DFT results

Task: estimate the transition-state theory on HSE06-D3(BJ)//r2SCAN+rVV10 with a ωB97M-V cluster correction result for the reaction O-H* + Co(EtCp)2 → O-Co(EtCp)* + EtCpH (first ligand exchange) on silanol-terminated SiO2(101) in the α-cristobalite structure, α_OH = 4.9 OH/nm² (single silanols only) (in-plane supercell area 1.63 nm²) (remark: r2SCAN+rVV10 missed its lab check on barriers; a spin crossing wasn't calculated; its electronic state is in doubt; the products lie above the transition state).
Answer: log k (base 10, s⁻¹) referenced to the adsorbed state, T = 100 °C -4.1, log k (base 10, s⁻¹) referenced to the adsorbed state, T = 200 °C -0.6, log k (base 10, s⁻¹) referenced to the adsorbed state, T = 300 °C 1.7 and log k (base 10, s⁻¹) referenced to the adsorbed state, T = 400 °C 3.4